Calculated properties

## K2RuBr4Cl2 in C2/m, #12
r²SCAN+rVV10 shifted to the HSE06 gap results
long-wavelength refractive index: 2.08
ε_∞: 4.35
index of refraction n for 589 nm light: 2.28
birefringence Δn at long wavelengths: 0.037
birefringence value (Δn) at λ = 589 nm: 0.138
direct optical absorption onset E_onset at 1 μm⁻¹: 2.56 eV

## Na2AuF6 in P21/c, #14
DFT-r2SCAN results
hull distance: 52 meV atom⁻¹
atomisation energy per atom: 3.17 eV/atom
crystal density: 4.60 g/cm3
formation enthalpy with spin-orbit coupling: -1.988 eV/atom

## SrAu2ZnIn in I-4m2, #119
DFT-r2SCAN results
number of 5p electrons per indium atom in filled states: 2.7
occupied In 5p band center relative to the Fermi level: -3.15 eV

## ScMn6In6 in Immm
DFT-r2SCAN results
number of 5p electrons per indium atom in filled states: 2.5
occupied In 5p band center relative to the Fermi level: -3.00 eV

## MnPaAsO6 in P-31c, #163
r²SCAN+U shifted to the HSE06 gap results
long-wavelength refractive index: 2.04
ε_∞: 4.16
index of refraction n for 589 nm light: 2.09
birefringence Δn at long wavelengths: 0.162
birefringence value (Δn) at λ = 589 nm: 0.174
reciprocal dispersive power: 29

## W2NiIr in Pmm2, #25
DFT-r2SCAN results
imaginary dielectric function ε_2 (interband only) at 3 eV: 26
imaginary dielectric function ε_2 (interband only) at 5 eV: 16

## Sc3Zr3In in P63/m, #176
DFT-r2SCAN results
remark: metallic, and in good metals electrons carry most of the heat
B/G: 2.46
P-wave velocity V_P: 4.66 km s⁻¹
v_t: 2.39 km s⁻¹
Debye sound velocity v_D: 2.68 km s⁻¹
T_Debye: 278 K
minimum lattice contribution to the thermal conductivity: 0.64 W m-1 K-1

## C12H8Cl2MnN4 in P21/c, #14
r²SCAN+rVV10 results
first-order pressure coefficient of the electronic gap: -162 meV/GPa
calculated volumetric deformation potential of the energy gap: 2.67 eV
calculated volume deformation potential of the minimum direct band gap: 2.66 eV
d(log moment)/d(log volume): 0.03
bulk modulus (K): 16.4 GPa

## Na2Ga2GeSe6 in Fdd2, #43
r²SCAN+rVV10 results
cell volume per atom: 26.7 Å^3/atom

## Ti5Ga2Sb2 in Cmce, #64
DFT-r2SCAN results
number of 5s electrons per antimony atom in filled states: 1.6
occupied Sb 5s band center relative to the Fermi level: -10.02 eV
number of 5p electrons per antimony atom in filled states: 3.7
occupied Sb 5p band center relative to the Fermi level: -3.35 eV

## Sr2AlSi in Amm2, #38
DFT-r2SCAN results
optical reflectivity R at 450 nm: 42 %
optical reflectivity R at 550 nm: 36 %
optical reflectivity R at 633 nm: 49 %
optical reflectivity R at 650 nm: 49 %

## NiPd3 in Pmm2, #25
DFT-r2SCAN results
CIELAB lightness L*: 84
a*: 0.00
b* (CIELAB color): 3
colour coordinate C* (CIELAB): 3

## Ba2Pd4InGe3 in P-4m2
DFT-r2SCAN results
closest Pd–Ge contact distance: 2.56 Å
closest Pd–In contact distance: 2.71 Å
closest Ba–Pd contact distance: 3.43 Å

## Sc4Pd3Ag in P4/mmm, #123
DFT-r2SCAN results
imaginary dielectric function ε_2 (interband only) at 0.5 eV: 41
imaginary dielectric function ε_2 (interband only) at 0.75 eV: 21
imaginary dielectric function ε_2 (interband only) at 1 eV: 17
imaginary dielectric function ε_2 (interband only) at 1.25 eV: 10
imaginary dielectric function ε_2 (interband only) at 1.5 eV: 6.6
imaginary dielectric function ε_2 (interband only) at 2 eV: 5.1

## Mg2Pt2Al in Immm, #71
DFT-r2SCAN results
ΔE_f: -0.92 eV/atom

## CsY(SeO4)2 in P-3, #147
DFT-r2SCAN results
number of 5p electrons per cesium atom in filled states: 6.0
normalized first moment of the occupied Cs 5p projected density of states about the VBM: -5.12 eV
number of 4d electrons per yttrium atom in filled states: 1.1
normalized first moment of the occupied Y 4d projected density of states about the VBM: -3.02 eV
number of 4p electrons per selenium atom in filled states: 1.4
normalized first moment of the occupied Se 4p projected density of states about the VBM: -5.00 eV

## BaSrTiS4 in P21/m
r²SCAN+rVV10 results
B/G: 2.80
P-wave velocity V_P: 3.92 km s⁻¹
v_t: 1.93 km s⁻¹
Debye sound velocity v_D: 2.16 km s⁻¹
T_Debye: 215 K
minimum lattice contribution to the thermal conductivity: 0.48 W m-1 K-1

## Ru2Ga13 in P-1, #2
DFT-r2SCAN results
closest Ru–Ga contact distance: 2.44 Å
nearest-neighbour spacing d(Ga–Ga): 2.55 Å

## YAg5S4 in Immm, #71
DFT-HSE06 results
calculated band gap: 1.10 eV

## Sc5Sb in P-62m, #189
DFT-r2SCAN results
scandium 3d density of states at the Fermi energy per eV per scandium atom: 0.77
antimony 5s density of states at the Fermi energy per eV per antimony atom: 0.013
antimony 5p density of states at the Fermi energy per eV per antimony atom: 0.14

## LaPr2NdN4 in P2/m, #10
DFT-HSE06 results
remark: 4f levels left out
calculated band gap: 0.62 eV

## Hf2CoRh in Fm-3m, #225
DFT-r2SCAN results
magnitude of the Co spin magnetic moment with spin-orbit coupling: 1.57 Bohr magnetons
magnitude of the Rh spin magnetic moment with spin-orbit coupling: 0.24 Bohr magnetons

## Al5P3S3 in Pmm2, #25
DFT-r2SCAN results
m_h* along a: 0.52 mₑ
c-axis hole mass m_h,c: 14 mₑ

## Ca3Ag2Al in P4/mmm, #123
DFT-r2SCAN results
remark: metallic, and in good metals electrons carry most of the heat
B/G: 1.83
P-wave velocity V_P: 4.18 km s⁻¹
v_t: 2.35 km s⁻¹
Debye sound velocity v_D: 2.61 km s⁻¹
T_Debye: 265 K
minimum lattice contribution to the thermal conductivity: 0.57 W m-1 K-1